Computed values

According to r²SCAN+rVV10, MeNH2 adsorbed on bare Co(0001) (non-dissociative adsorption, θ = 1.19 nm⁻²) has a d<sub>min</sub>(N_ads-Co_surf) of 2.09 Å, a largest change in C-N bond length on adsorption of 0.015 Å, a largest change in C-H bond length on adsorption of -0.008 Å and a largest change in N-H bond length on adsorption of 0.005 Å.